Calculated properties

LAK with a full core hole on r2SCAN geometries run on amorphous In-Zn oxide (In:Zn = 1:2), O atom (neighbours Zn at 1.90 Å (which has 4 O), Zn at 1.94 Å (4 O), Zn at 1.98 Å (4 O), Zn at 1.98 Å (4 O)), defect-free, quenched sample 5, 1 eV broadening, energy scale calibrated to ZnO's measured peak (remark: such values missed their lab check; a learned potential made the glass) finished: O K-edge onset energy (σ = 0.25 Mb) = 532.20 eV, O K-edge XAS centroid (528–548 eV) = 538.54 eV, X-ray energy at which the O K-edge absorption has its only peak = 536.9 eV
HSE run on diamond cubic Si [Fd-3m], In on Si's site next to Pt on Si's site, charge 0, spin 1/2, about Cs symmetry, nucleus: Si with 1 Pt at 2.32 Å and 3 Si at 2.34 to 2.39 Å, 4.02 Å from the atom with the most spin, mean of 2 alike (remark: the isotropic part lacks core polarization) finished: isotropic ²⁹Si hyperfine parameter A_iso = -17.7 MHz, A_dip(²⁹Si) (A∥ = A_iso + 2A_dip) = -6.75 MHz
r2SCAN+rVV10 run on Bi3SbTe6 [R-3m], interstitial N, an ordered alloy finished: closest nitrogen–tellurium distance, charge state -1 = 2.07 Å
HSE06 on r2SCAN geometries run on amorphous indium gallium zinc oxide with an atomic ratio of In:Ga:Zn = 1:1:2, Zn atom (neighbours O at 1.99, 1.99 and 2.02 Å; H at 1.66 Å; nearest metal Zn at 2.66 Å; 1.66 Å from the defect) at an O vacancy holding one H (charge -1; as H on metal; the missing O was bonded to 2 Ga and 1 Zn; nearest metals Ga at 1.5 Å, Ga at 1.7 Å, Zn at 2.1 Å, Zn at 3.2 Å and Zn at 3.4 Å) (remark: such values missed their lab check; a learned potential made the glass; metals trap two of the electrons, and in HSE06 such forms are almost never as stable as charge +1) finished: QCC C_Q for Zn-67 = 20.3 MHz, quadrupole asymmetry parameter η = 0.86
r²SCAN run on amorphous Ga-Zn-O with Ga:Zn = 1:1, O atom (bonded to 3 Ga; 3.40 Å from the defect) at an O vacancy (charge +2; the missing O was bonded to 3 Ga; nearest metals Ga at 1.8 Å, Ga at 2.2 Å, Ga at 2.5 Å, Zn at 2.9 Å and Zn at 3.8 Å) (remark: not checked against measurements; a learned potential made the glass; includes a lasting rearrangement of the glass; without the cell's charged background, about 0.2 eV higher per unit of positive charge; with the core hole its sign may differ) finished: initial-state O 1s binding energy relative to the average for oxygen in the defect-free film = 0.55 eV, O 1s BE shift (initial state only, same atom, defective minus pristine) = -0.11 eV
PW6B95-D3(BJ)//ωB97X-D3(BJ) run on vapor-phase conversion of WOF₄ and SiH(CH₃)₃ into WH(O)F₃ and SiF(CH₃)₃ by exchange of ligands (remark: not checked against measurements) finished: enthalpy of reaction at 298 K = -20.7 kJ mol⁻¹
DLPNO-CCSD(T)/CBS//B3LYP-D4 plus ωB97M-V/SMD solvation run on hydrolysis of the Si–H bond of the silicon cluster model Si(SiH₃)₃-H in water, 2 further explicit waters, in pure water, direct path with no adduct (remark: this method missed its lab check) finished: Gibbs energy change ΔG for forming the prereaction complex from the separated reactants at 25 °C = 27.8 kJ mol⁻¹, ΔGTS relative to the free reactants at 25 °C (Si–O formed, Si–H broken, 3 H transferred) = 172.8 kJ mol⁻¹, G(product complex) − G(separated reactants) at 25 °C = -14.8 kJ mol⁻¹
HSE run on interstitial-type O defect near the boundary of non-crystalline Al₂O₃ on non-crystalline InGa₃Zn₂O₈, 6.9 Å into the amorphous InGa3Zn2O8 from interface 2, bonded to 2 O at charge +2, bonded to 1 Ga + 2 In at charge -2 (remark: one site in one model; a metastable level; includes a wider rearrangement of the stack; the defect moves or rebonds away from this site; its depth differs with its charge; this method missed its lab check) finished: (+1/-2) charge transition level above the a-InGa₃Zn₂O₈ VBM = 1.63 eV
optB88-vdW//rev-vdW-DF2 run on the reaction Si2Cl6* → SiCl2SiCl3* + Cl* on Si-terminated tetragonal MoSi2(112) precovered with 2.4 (CH3)3CN per nm², 1.65 nm² cell (remark: the same calculation in rev-vdW-DF2 missed its lab check on clean surfaces' barriers; the barrier may be too low, as DFT didn't follow the whole path) finished: ETS − EIS, with the adsorbed reactant as initial state = 0.59 eV, transition-state energy referenced to the vapour-phase reactant = -0.14 eV
rev-vdW-DF2 with HSE06 band edges run on Ga3AlP4 [P-43m], Hf on Al's site, an ordered alloy, with the pure elements as reservoirs (remark: not checked against measurements) finished: E_form (EF at midgap) = 1.29 eV, equilibrium charge state for a mid-gap Fermi level = 1 e
PBEsol on r2SCAN+rVV10 geometries run on perovskite CaTiO₃ with 1 Ca replaced by Ba and 1 Ti by Hf in a supercell of 8 formula units, one quasi-random cell, stress-free, space group P1, pseudocubic axes a ≤ b ≤ c (remark: not checked against measurements) finished: mean O Born charge Z* parallel to a = -3.02 e, site-averaged b-axis Born effective charge of oxygen = -2.88 e, mean Born effective charge Z*cc of O = -2.80 e
GGA-PBEsol run on Ni3Si [Pm-3m], L12 structure, in tension along [110], other stresses relaxed (remark: not checked against measurements; in r2SCAN an instability sets in before the peak) finished: engineering tensile strain at peak stress = 10 %